DFT results

MACE-MPA-0+D3(BJ) (machine-learned potential) predicts that O8 Si1 Ti3 (#71) has an E_mix (ref. TiO2 and SiO2, both P42/mnm) of 31.54 meV per atom.
vdW-DF2 gives O8 Si3 Ti1 (#71) (remark: doubtful: it includes the strain energy of another functional's geometry) an E_mix (ref. TiO2 and SiO2, both P42/mnm) of 66.20 meV per atom.